First-principles data

gaseous Cr(CO)5(PH3)⁺, doublet, cation of: pentacarbonyl(phosphine)chromium by ωB97X-D3(BJ) -> shortest Cr–C bond length (central atom to ligand) 1.968 angstrom, largest Cr–C separation between centre and ligand 1.991 angstrom, chromium–phosphorus distance 2.394 angstrom, narrowest C–Cr–C angle 85 °, largest ∠C–Cr–C 178 °, minimum bond angle θ(C–Cr–P) 89 °